{"compound": "Zr4AuInN2", "space_group": "P-6m2", "method": "r²SCAN", "bare intraband plasma frequency ħω_p [eV]": 3.44, "lowest unscreened intraband plasma energy over electric-field directions [eV]": 2.26, "lowest plasmon frequency [eV]": 14.57, "−ε′/ε″ (633 nm)": 0.18, "solar absorptivity of the opaque material [%]": 44, "luminous transmittance of a 10 nm thick film [%]": 29}
{"compound": "YCuP2", "space_group": "P4/nmm", "method": "r²SCAN", "bare intraband plasma frequency ħω_p [eV]": 5.20, "lowest unscreened intraband plasma energy over electric-field directions [eV]": 1.18, "lowest plasmon frequency [eV]": 17.69, "solar absorptivity of the opaque material [%]": 48, "luminous transmittance of a 10 nm thick film [%]": 38, "spectral extent of optical hyperbolicity [eV]": 1.02}
{"compound": "SrZrPd6", "space_group": "P4/mmm", "method": "r²SCAN", "bare intraband plasma frequency ħω_p [eV]": 3.63, "lowest unscreened intraband plasma energy over electric-field directions [eV]": 3.47, "lowest plasmon frequency [eV]": 8.98, "solar absorptivity of the opaque material [%]": 49, "luminous transmittance of a 10 nm thick film [%]": 13, "spectral extent of optical hyperbolicity [eV]": 0.00}
{"compound": "orthorhombic Y2CoAuAl4", "space_group": "Amm2", "method": "r²SCAN", "bare intraband plasma frequency ħω_p [eV]": 3.61, "lowest unscreened intraband plasma energy over electric-field directions [eV]": 2.48, "lowest plasmon frequency [eV]": 14.90, "solar absorptivity of the opaque material [%]": 45, "luminous transmittance of a 10 nm thick film [%]": 23, "spectral extent of optical hyperbolicity [eV]": 0.00}